Computed values

With PBEsol on r²SCAN geometries, we obtain for a primary O recoil in hafnium(IV) oxide (HfO2) (192-atom baddeleyite supercell (monoclinic, a < b < c, β = 99°) at 0 K, recoiling atom bonded to 3 Hf, launched along [0.56 1 0.7] 55° away from a bonded-neighbour direction, passing the O atom 2.7 Å ahead at 0.8 Å, one trajectory, recoil energy 35.7 eV) (remark: not checked against measurements) an energy stored in the relaxed damage of 4.76 eV.
With DFT (PBEsol), we obtain for a random distribution of Zn on the Co sublattice of cubic cobalt disilicide (CoSi2) (#225) (c = 2.9/100 per lattice site, or 9% relative to Co sites only) a density of states at the Fermi level of 0.26 states/(eV atom).
Calculations on a primary S recoil in tungsten(IV) sulfide (WS2) (2H stacking, 3 W nearest neighbours, 0 K, 168-atom cell with r2SCAN+rVV10 lattice parameters, initial velocity roughly 3° from [11-20], at 47° to a bond, line of flight passing 0.2 Å from the S atom 3.2 Å ahead) with r²SCAN molecular dynamics yield a farthest excursion of the struck atom (after a recoil of 6.91 eV) of 1.29 Å, a farthest excursion of the struck atom (after a recoil of 9.95 eV) of 2.07 Å, a farthest excursion of the struck atom (after a recoil of 11.9 eV) of 2.67 Å, a farthest excursion of the struck atom (after a recoil of 14.3 eV) of 2.92 Å, a farthest excursion of the struck atom (after a recoil of 17.2 eV) of 3.86 Å and a farthest excursion of the struck atom (after a recoil of 20.6 eV) of 3.91 Å.
Calculations on the H_i-O_Ni defect pair (O off-center) in cubic nickel monoaluminide (NiAl) (#221) (CsCl structure type, 108 lattice sites, pair separation 4.10 Å, no common host nearest neighbours, H with 2 Ni nearest neighbours, O with 4 Al and 1 Ni) with r2SCAN meta-GGA yield a change in the relaxation volume on pairing of 0.1 Å³, a largest displacement of a host atom of 0.29 Å, a Bader charge of H of -0.61 e, a shortest H-Ni distance of 1.57 Å, a Bader charge of O of -1.72 e and a shortest O-Al distance of 1.95 Å.
With transition-state theory on HSE06-D3(BJ)//r²SCAN+rVV10, we obtain for the reaction O-AlMe(OiPr)* + N2H4 → O-Al(OiPr)(NHNH2)* + CH4 (co-reactant's ligand exchange; following O-H* + AlMe2(OiPr) → O-AlMe(OiPr)* + CH4; the grafted Al is bonded to one O and one OH of the surface) on α-cristobalite SiO2(101) slab with 4.9 single Si–OH groups per square nanometer of surface (simulation cell of area 1.63 nm²) (remark: r2SCAN+rVV10 missed its lab check on barriers) a log10 of the rate of crossing the barrier in s⁻¹ (from the gas at 1 Torr, per free site, 200 °C) of -4.5, a log10 of the rate of crossing the barrier in s⁻¹ (from the gas at 1 Torr, per free site, 300 °C) of -3.5, a log10 of the rate of crossing the barrier in s⁻¹ (from the gas at 1 Torr, per free site, 400 °C) of -2.7, a log10 of the rate constant of crossing the barrier in s⁻¹ (from the adsorbed state, 100 °C) of -6.3, a log10 of the rate constant of crossing the barrier in s⁻¹ (from the adsorbed state, 200 °C) of -2.3 and a log10 of the rate constant of crossing the barrier in s⁻¹ (from the adsorbed state, 300 °C) of 0.3.
Calculations on a near-interfacial V_Si center in a HfSiO4-on-Si(001) stack (3.1 Å deep in Si, interface 1, top HfSiO4/Si(001) interface) with r2SCAN meta-GGA (remark: one site in one model; one charge is only metastable; includes a wider rearrangement of the stack; the defect moves or rebonds away from this site; the same calculation in HSE06 missed its lab check) yield a transition level above valence band of Si (0/-1) of 1.03 eV.
Calculations on the ligand transfer F* + TiCl4 → Cl* + TiFCl3, which hands Cl to a top Al atom (originally bonded to 3 O and 3 F; already with 1 Cl in place of as many F) on fluorinated α-Al2O3(0001) with 15.3 F/nm² (cell area 1.37 nm²) with r²SCAN+rVV10 yield a zero-point correction to the activation barrier (from the adsorbed state) of -0.03 eV, a zero-point correction to the transition-state energy (relative to the separated reactants) of -0.02 eV and a zero-point correction to the adsorption energy before reaction of 0.01 eV.
Calculations on Si nitride Si-N bond cleavage by HF2⁻ (SiF3-N(SiH3)2 cluster, aqueous phase) (extra explicit waters: 4, etchant: 1 M, mechanism: associative) with ωB97M-V/SMD//B3LYP-D4 (remark: this method missed its lab check; ωB97M-V's Si-N barriers are far below those from measured etch rates) yield a Gibbs energy barrier at 25 °C (largest rise from the reactants or any minimum reached first) of 28.8 kJ/mol and a log10 of the Eyring rate per bond in s⁻¹ (25 °C, 1 mol/L of etchant) of 7.8.
Calculations on the reaction OH* + MeOH → OMe* + H2O (surface group's replacement) on a-InGaZnO4 at a surface coverage of 6.9 OH/nm² (simulation cell of area 1.16 nm²) with transition-state theory on r²SCAN+rVV10 (remark: not checked against measurements; one patch of a glass that a learned potential made; the barrier may be largely the molecule's release from another site; the products lie above the transition state) yield a log10 of the rate constant of crossing the barrier in s⁻¹ (from the adsorbed state, 400 °C) of 7.2.
With r²SCAN-D4/SMD//B3LYP-D4, we obtain for acid hydrolysis of the Si–H bond in SiF3-H by aqueous H3O⁺ (extra explicit waters: 3, etchant: 1 M, mechanism: associative) (remark: this method missed its lab check; probably too high, as the hydronium must stay beside the bond) a Gibbs energy of the reactant complex relative to the separated reactants (25 °C) of 33.4 kJ/mol, a Gibbs energy of the first transition state relative to the separated reactants (2 Si-O bonds form and H transfer, 25 °C) of 84.6 kJ/mol, a Gibbs energy of the intermediate relative to the separated reactants (adduct, 25 °C) of 61.2 kJ/mol, a Gibbs energy of the second transition state relative to the separated reactants (Si-H breaks and H transfer, 25 °C) of 88.3 kJ/mol and a Gibbs energy of the product complex relative to the separated reactants (25 °C) of -50.6 kJ/mol.
Calculations on an In atom (bonded to 5 O at 2.05 to 2.19 Å) in amorphous In-Ga-Zn-O (In:Ga:Zn = 10:1:1) (defect-free quenched configuration #5) with HSE06 on r²SCAN geometries (remark: such values missed their lab check, which had only other elements; a learned potential made the glass; the sign means little, as η is near 1) yield a quadrupole coupling C_Q of ¹¹⁵In of -209 MHz.
With RPBE//rev-vdW-DF2, we obtain for the surface reaction CCCH2CHC(O)O(ads) + O(ads) → CCCH2CC(O)O(ads) + OH(ads) on Ir(100) an activation barrier from the separately adsorbed reactants of 1.13 eV.